First-principles data

MgIn2SnO6 in R3
functional: MACE-MPA-0 (machine-learned potential)
formation energy: -1.98 eV per atom

CaY4Pt5 in P4/mmm
functional: PET-OMAD-S (machine-learned potential)
formation energy: -1.12 eV per atom